Cu2Nb8O21 (C2/m) / r²SCAN shifted to the HSE06 gap / theoretical onset above band gap 0.06 eV / onset of direct absorption at 10 per μm 2.27 eV / direct absorption at 589 nm 0.00 per μm / efficiency of an ideal solar cell 0.5 μm thick by direct absorption 18.6 %
SrSnOSe (Pnma) / r²SCAN+rVV10 shifted to the HSE06 gap / theoretical onset above band gap 0.27 eV / onset of direct absorption at 10 per μm 2.83 eV / direct absorption at 589 nm 0.46 per μm / efficiency of an ideal solar cell 0.5 μm thick by direct absorption 16.4 %
AuInSe2 (C2) / r²SCAN+rVV10 shifted to the HSE06 gap / theoretical onset above band gap 0.21 eV / onset of direct absorption at 10 per μm 2.71 eV / direct absorption at 589 nm 0.00 per μm / efficiency of an ideal solar cell 0.5 μm thick by direct absorption 12.0 %
SrCuInSe3 (P2_1/m) / r²SCAN+rVV10 shifted to the HSE06 gap / theoretical onset above band gap 0.21 eV / onset of direct absorption at 10 per μm 2.53 eV / direct absorption at 589 nm 2.9 per μm / efficiency of an ideal solar cell 0.5 μm thick by direct absorption 23.2 %
Y2BiIrO8 (Cmmm) / r²SCAN shifted to the HSE06 gap / theoretical onset above band gap 0.04 eV / onset of direct absorption at 10 per μm 2.41 eV / direct absorption at 589 nm 0.00 per μm / efficiency of an ideal solar cell 0.5 μm thick by direct absorption 15.9 %
RbKAuSb (Ama2) / r²SCAN+rVV10 shifted to the HSE06 gap / theoretical onset above band gap 0.35 eV / onset of direct absorption at 10 per μm 2.35 eV / direct absorption at 589 nm 2.0 per μm / efficiency of an ideal solar cell 0.5 μm thick by direct absorption 21.3 %
UVSe3 (Pnma) / r²SCAN shifted to the HSE06 gap / theoretical onset above band gap 0.03 eV / onset of direct absorption at 10 per μm 1.39 eV / direct absorption at 589 nm 26 per μm / efficiency of an ideal solar cell 0.5 μm thick by direct absorption 32.0 %
AuRhO2 (P6_3/mmc) / r²SCAN shifted to the HSE06 gap / theoretical onset above band gap 0.84 eV / onset of direct absorption at 10 per μm 2.65 eV / direct absorption at 589 nm 0.00 per μm / efficiency of an ideal solar cell 0.5 μm thick by direct absorption 7.1 %
K4CePu3O12 (P-1) / r²SCAN shifted to the HSE06 gap / theoretical onset above band gap 0.22 eV / onset of direct absorption at 10 per μm 2.67 eV / direct absorption at 589 nm 0.00 per μm / efficiency of an ideal solar cell 0.5 μm thick by direct absorption 10.0 %
PbHg2F8 (I-42m) / r²SCAN shifted to the HSE06 gap / theoretical onset above band gap 0.88 eV / onset of direct absorption at 10 per μm 3.62 eV / direct absorption at 589 nm 0.00 per μm / efficiency of an ideal solar cell 0.5 μm thick by direct absorption 4.4 %
Sr3In2O6 (I4/mmm) / r²SCAN shifted to the HSE06 gap / theoretical onset above band gap 0.94 eV / onset of direct absorption at 10 per μm 3.55 eV / direct absorption at 589 nm 0.00 per μm / efficiency of an ideal solar cell 0.5 μm thick by direct absorption 1.9 %
Na6GaP3 (P-1) / r²SCAN shifted to the HSE06 gap / theoretical onset above band gap 0.06 eV / onset of direct absorption at 10 per μm 2.55 eV / direct absorption at 589 nm 3.8 per μm / efficiency of an ideal solar cell 0.5 μm thick by direct absorption 24.7 %
Tl3Ca2US6 (C2/m) / r²SCAN+rVV10 shifted to the HSE06 gap / theoretical onset above band gap 0.59 eV / onset of direct absorption at 10 per μm 3.09 eV / direct absorption at 589 nm 0.00 per μm / efficiency of an ideal solar cell 0.5 μm thick by direct absorption 6.9 %
Tl3TmSb2Se6 (C2/m) / r²SCAN+rVV10 shifted to the HSE06 gap (remark: 4f levels left out) / theoretical onset above band gap 0.52 eV / onset of direct absorption at 10 per μm 1.88 eV / direct absorption at 589 nm 18 per μm / efficiency of an ideal solar cell 0.5 μm thick by direct absorption 19.3 %
RbCrReO6 (C2) / r²SCAN+U shifted to the HSE06 gap / theoretical onset above band gap 0.00 eV / onset of direct absorption at 10 per μm 2.60 eV / direct absorption at 589 nm 0.00 per μm / efficiency of an ideal solar cell 0.5 μm thick by direct absorption 10.4 %
Tl3TmBi2Te6 (C2/m) / r²SCAN+rVV10 shifted to the HSE06 gap (remark: 4f levels left out) / theoretical onset above band gap 0.40 eV / onset of direct absorption at 10 per μm 1.90 eV / direct absorption at 589 nm 24 per μm / efficiency of an ideal solar cell 0.5 μm thick by direct absorption 21.1 %